First-principles data

TiSi2 [#70], freestanding (010) thin film (t = 1.24 nm), 18-atomic-layer slab, a shortest and c longest, Si termination on both sides, each cut 0.72 Å above the next Ti plane, ordered H overlayer adsorbed on the top side at a coverage of 4.9 atoms nm⁻², T = 300 K, I ∥ [10-1] / RPBE on rescaled r²SCAN geometries (remark: not checked against measurements) / ballistic conductance per width (Fermi level shifted by -0.2 eV): 6.74 G₀/nm / ballistic conductance per width (Fermi level shifted by -0.1 eV): 5.92 G₀/nm / ballistic conductance per width (Fermi level shifted by +0.1 eV): 6.05 G₀/nm / ballistic conductance per width (Fermi level shifted by +0.2 eV): 5.90 G₀/nm
AuAl2 [#225], freestanding (110) thin film (t = 2.34 nm), number of atomic layers: 11, T: 300 K, transport axis: [1-10] / PBEsol + non-self-consistent spin-orbit coupling on rescaled r²SCAN geometries (remark: not checked against measurements) / ballistic conductance per width: 17.8 G₀/nm / ballistic conductance per cross-sectional area: 0.592 ×10¹⁵ S/m² / ratio to the bulk's ballistic conductance per area: 0.889 / ratio to the bulk's conductivity (at the same constant relaxation time): 0.730
Pt2Si [#139], freestanding (112) thin film (t = 0.2 nm), 1-atomic-layer slab, [11-1] transport direction, 300 K / RPBE on rescaled r²SCAN geometries (remark: not checked against measurements) / ballistic conductance per width (Fermi level shifted by -0.2 eV): 2.57 G₀/nm / ballistic conductance per width (Fermi level shifted by -0.1 eV): 2.55 G₀/nm / ballistic conductance per width (Fermi level shifted by +0.1 eV): 2.94 G₀/nm / ballistic conductance per width (Fermi level shifted by +0.2 eV): 3.12 G₀/nm
Au [Fm-3m], free-standing 0.71 nm thick (111) film, 3 atomic layers, with 6.8 Cl atoms/nm² adsorbed in an ordered layer on the top face, 300 K, current along [1-21] / PBEsol + non-self-consistent spin-orbit coupling on rescaled r²SCAN geometries (remark: not checked against measurements; the adsorbed atoms are so close that they probably repel and overlap) / ballistic conductance per width: 7.24 G₀/nm / ballistic conductance per cross-sectional area: 0.794 ×10¹⁵ S/m² / ratio to the bulk's ballistic conductance per area: 0.898 / ratio to the bulk's conductivity (at the same constant relaxation time): 0.656 / ratio to the clean film's ballistic conductance (along the same crystal direction): 0.863
NbAs [#109], freestanding (100) thin film (t = 0.69 nm), 4 atomic layers thick, top surface covered by an ordered fluorine overlayer at 2.4 atoms nm⁻², T = 300 K, current ∥ [001] / RPBE on rescaled r²SCAN geometries (remark: not checked against measurements; a slightly lower magnetic state may exist) / ballistic conductance per width (Fermi level shifted by -0.2 eV): 0.857 G₀/nm / ballistic conductance per width (Fermi level shifted by -0.1 eV): 1.48 G₀/nm / ballistic conductance per width (Fermi level shifted by +0.1 eV): 1.77 G₀/nm / ballistic conductance per width (Fermi level shifted by +0.2 eV): 1.65 G₀/nm
TiSi [Pnma], free-standing 1.95 nm thick (100) film, 24 atomic layers, both faces Ti-terminated and cut 0.86 Å above the next Si layer, 300 K, current along [001] / PBEsol on rescaled r²SCAN geometries (remark: not checked against measurements; very sensitive to the Fermi level) / ballistic conductance per width: 4.99 G₀/nm / ballistic conductance per cross-sectional area: 0.199 ×10¹⁵ S/m² / ratio to the bulk's ballistic conductance per area: 0.810 / ratio to the bulk's conductivity (at the same constant relaxation time): 0.468
MoSi2 [#139], freestanding (110) thin film (t = 2.94 nm), 13 atomic layers thick, top surface covered by an ordered oxygen overlayer at 5.6 atoms nm⁻², T = 300 K, current ∥ [1-1-1] / r2SCAN meta-GGA (remark: not checked against measurements) / ballistic conductance per width: 7.43 G₀/nm / ballistic conductance per cross-sectional area: 0.195 ×10¹⁵ S/m² / ratio to the bulk's ballistic conductance per area: 1.45 / ratio to the bulk's conductivity (at the same constant relaxation time): 0.965 / ratio to the clean film's ballistic conductance (along the same crystal direction): 0.920
Ag [#225], freestanding (111) thin film (t = 0.71 nm), 3 atomic layers thick, top surface covered by an ordered chlorine overlayer at 6.9 atoms nm⁻², T = 300 K, current ∥ [1-21] / RPBE on rescaled r²SCAN geometries (remark: not checked against measurements; the adsorbed atoms are so close that they probably repel and overlap) / ballistic conductance per width: 7.22 G₀/nm / ballistic conductance per cross-sectional area: 0.768 ×10¹⁵ S/m² / ratio to the bulk's ballistic conductance per area: 0.926 / ratio to the bulk's conductivity (at the same constant relaxation time): 0.620 / ratio to the clean film's ballistic conductance (along the same crystal direction): 0.884
OsSi [#221], freestanding (100) thin film (t = 1.03 nm), thickness 7 atomic layers, two Si-terminated surfaces, T = 300 K, I ∥ [010] / RPBE on rescaled r²SCAN geometries (remark: not checked against measurements; functionals differ widely on its moments) / ballistic conductance per width (Fermi level shifted by -0.2 eV): 10.9 G₀/nm / ballistic conductance per width (Fermi level shifted by -0.1 eV): 11.4 G₀/nm / ballistic conductance per width (Fermi level shifted by +0.1 eV): 12.2 G₀/nm / ballistic conductance per width (Fermi level shifted by +0.2 eV): 10.8 G₀/nm
CuAl2 [#140], freestanding (101) thin film (t = 0.75 nm), conduction along [010] at 300 K, slab of 12 atomic layers cleaved to leave Al 0.34 Å above the underlying Cu plane on each face, ordered array of 4.3 N adatoms per nm² on the upper face / r2SCAN meta-GGA (remark: not checked against measurements; partly reconstructed from the ideal cut) / ballistic conductance per width (Fermi level shifted by -0.2 eV): 4.50 G₀/nm / ballistic conductance per width (Fermi level shifted by -0.1 eV): 4.38 G₀/nm / ballistic conductance per width (Fermi level shifted by +0.1 eV): 4.41 G₀/nm / ballistic conductance per width (Fermi level shifted by +0.2 eV): 4.77 G₀/nm
NbP [I41md], free-standing 1.09 nm thick (112) film, 10 atomic layers, unlike faces with the top one Nb-terminated, with 3.4 F atoms/nm² adsorbed in an ordered layer on the top face, 300 K, current along [1-10] / PBEsol on rescaled r²SCAN geometries (remark: not checked against measurements; functionals differ widely on its moments) / ballistic conductance per width (Fermi level shifted by -0.2 eV): 1.84 G₀/nm / ballistic conductance per width (Fermi level shifted by -0.1 eV): 2.40 G₀/nm / ballistic conductance per width (Fermi level shifted by +0.1 eV): 3.71 G₀/nm / ballistic conductance per width (Fermi level shifted by +0.2 eV): 3.98 G₀/nm
Ru [#194], freestanding (10-10) thin film (t = 1.17 nm), 10-atomic-layer film at 300 K, current flow parallel to [0001], two Ru-terminated surfaces with a first interlayer distance of 0.78 Å as cleaved, 8.7 F adatoms per nm² in an ordered array on the upper one / r2SCAN meta-GGA (remark: not checked against measurements; magnetic here, unlike the bulk, perhaps spuriously; functionals differ widely on its moments) / ballistic conductance per width: 13.0 G₀/nm / ballistic conductance per cross-sectional area: 0.857 ×10¹⁵ S/m² / ratio to the bulk's ballistic conductance per area: 0.510 / ratio to the bulk's conductivity (at the same constant relaxation time): 0.281 / share of the ballistic conductance in the majority spin channel: 50 % / ratio to the clean film's ballistic conductance (along the same crystal direction): 0.799
OsAl [#221], freestanding (110) thin film (t = 0.85 nm), number of atomic layers: 4, T: 300 K, transport axis: [001] / PBEsol on rescaled r²SCAN geometries (remark: not checked against measurements) / ballistic conductance per width (Fermi level shifted by -0.2 eV): 12.3 G₀/nm / ballistic conductance per width (Fermi level shifted by -0.1 eV): 11.8 G₀/nm / ballistic conductance per width (Fermi level shifted by +0.1 eV): 13.3 G₀/nm / ballistic conductance per width (Fermi level shifted by +0.2 eV): 13.0 G₀/nm
NiSi [#62], freestanding (001) thin film (t = 1.11 nm), conduction along [010] at 300 K, slab of 16 atomic layers cleaved to leave Si 0.59 Å above the underlying Ni plane on each face, ordered array of 5.9 H adatoms per nm² on the upper face / RPBE on rescaled r²SCAN geometries (remark: not checked against measurements) / ballistic conductance per width: 8.05 G₀/nm / ballistic conductance per cross-sectional area: 0.551 ×10¹⁵ S/m² / ratio to the bulk's ballistic conductance per area: 0.979 / ratio to the bulk's conductivity (at the same constant relaxation time): 0.739 / ratio to the clean film's ballistic conductance (along the same crystal direction): 1.02
W [#229], freestanding (110) thin film (t = 4.94 nm), number of atomic layers: 22, T: 300 K, transport axis: [001] / PBEsol on rescaled r²SCAN geometries (remark: not checked against measurements) / ballistic conductance per width: 64.8 G₀/nm / ballistic conductance per cross-sectional area: 1.02 ×10¹⁵ S/m² / ratio to the bulk's ballistic conductance per area: 1.03 / ratio to the bulk's conductivity (at the same constant relaxation time): 0.948
Al2Sc [#227], freestanding (111) thin film (t = 1.09 nm), 9 atomic planes, Al termination top and bottom, bulk-truncated d12(Al–Sc) = 1.64 Å, 300 K, I ∥ [1-21] / RPBE on rescaled r²SCAN geometries (remark: not checked against measurements) / ballistic conductance per width: 7.39 G₀/nm / ballistic conductance per cross-sectional area: 0.519 ×10¹⁵ S/m² / ratio to the bulk's ballistic conductance per area: 0.968 / ratio to the bulk's conductivity (at the same constant relaxation time): 0.953